DFT results

crystal	case	method	remark	formation energy in charge state 0 [eV]
an O vacancy in amorphous In-Ga-Zn oxide (In:Ga:Zn = 10:1:1)	mean over sites, Fermi level at the conduction band minimum, against ½O2	HSE06 (relaxed in HSE06)	a learned potential made the glass; not checked against measurements; some of its traps are shallow in r2SCAN, and may ionise in a larger cell	3.24